Computed values

Compound, Symmetry, Method, Result
SnSi2O6, C222, SevenNet-l3i5 (machine-learned potential), E_form -2.27 eV/atom
Hf1 N7 Nb4 Ta2, "C2/m, No. 12", SevenNet-0 (machine-learned potential), atomic volume 11.1 Å³ per atom